Simulation summary

crystal, symmetry, functional, R at λ = 450 nm [%], R at λ = 550 nm [%], R at λ = 633 nm [%], R at λ = 650 nm [%]
tetragonal ZnAgLaSr, P4mm, r²SCAN, 47, 57, 63, 63
monoclinic Sn4Ag3, C2/m, r²SCAN, 76, 80, 81, 81
La7Sn, Fm-3m, r²SCAN, 65, 71, 67, 67
tetragonal SnZrSb, P4/nmm, r²SCAN, 51, 47, 46, 46
orthorhombic Sn2Sr3Si2, Immm, r²SCAN, 44, 33, 29, 28
orthorhombic AlZr5, Cmmm, r²SCAN, 55, 57, 60, 61
trigonal SiTe, P-3m1, r2SCAN+rVV10, 48, 60, 57, 55
orthorhombic Sn2In2Sr3, Immm, r²SCAN, 50, 48, 42, 42
hexagonal Al3NiMg2, P6_3/mmc, r²SCAN, 64, 69, 68, 68
trigonal VNiTe, P-3m1, r2SCAN+rVV10, 51, 47, 46, 45
cubic RhRuFeGe, F-43m, r²SCAN, 59, 52, 55, 54
orthorhombic PdGe, -, r²SCAN, 54, 56, 54, 54
LaIrPO, P4/nmm, r²SCAN, 38, 33, 29, 29
tetragonal PtCaSi3, I4mm, r²SCAN, 50, 46, 53, 54
tetragonal AlZn2Rh4Zr, P4/mmm, r²SCAN, 50, 53, 48, 48
CaCu6O8, Fm-3m, r²SCAN, 28, 19, 24, 26